According to r²SCAN, Ba6SrI14 [R-3] has a magnetic moment of 0.00 μB/atom.
According to r²SCAN+rVV10, Nb2SiO7 [P21] has a formation energy of -2.94 eV/atom.
According to r²SCAN+U, KBaLaTi2ReO9 [Cm] has a calculated least direct gap of 0.85 eV.
According to HSE, Bi₂PdB₈N₈ [R3̄m] has a calculated band gap of 0.00 eV.
According to r²SCAN+rVV10, Sc(AsF₆)F₂ [P2₁/c] has a formation energy of -3.06 eV/atom.
According to r²SCAN+U, Fe11O12 [P-1] has a volume of 10.3 Å³/atom.
According to r²SCAN+rVV10, InReS3 [P-31m] has a largest atomic moment of 0.99 μB, a magnetisation of 0.13 T, a size of the spin polarisation at Fermi level of 63 % and a lead of parallel spins over the best other order of 28 meV per magnetic atom.
According to r²SCAN, Rb₃Y₂(AsO₄)₃ [R3̄c] has a bulk modulus of 67 GPa.
According to r²SCAN+rVV10, HfSiF₈ [P4̄2₁m] has a volume of 19.8 Å³/atom.
According to r²SCAN, Hf₃Ti₂N₆(101̄) [C2/m] has a work function of 2.97 eV.
According to r²SCAN, GaMoO₄ [C2/m] has a shear modulus of 121 GPa and a Young's modulus of 310 GPa.
At the r²SCAN level, β-Si3N4 [P63/m] shows a shear modulus of 131.3 GPa and a Young's modulus of 336 GPa. As measured, Si3N4 (P63/m) has a shear modulus of 123 GPa (β) and a Young's modulus of 300 GPa (ceramic, hot-pressed tool material).